DFT results

Formula	Method	Volume per atom [Å3/atom]
CuAu-ordered GaInSb2	GGA-PBE	33.7